Calculated properties

| Formula | System | Method | Remark | Initial-state Ga 1s binding-energy shift (relative to its element's mean in the defect-free film) [eV] | Initial-state Ga 1s binding-energy shift (relative to the same atom without the defect) [eV] |
|---|---|---|---|---|---|
| amorphous InGaZnO4 | Ga atom (neighbours O at 1.86, 1.87, 1.89, 1.92 and 2.13 Å; nearest metal Ga at 2.88 Å; 2.5 Å from the defect) at interstitial H (charge +1; as a hydroxyl; nearest metals Ga at 2.5 Å, In at 2.6 Å, In at 2.7 Å, In at 2.9 Å and Ga at 2.9 Å) | r²SCAN | not checked against measurements; a learned potential made the glass; includes a lasting rearrangement of the glass; without the cell's charged background, about 0.2 eV higher per unit of positive charge; with the core hole its sign may differ | 0.05 | 0.30 |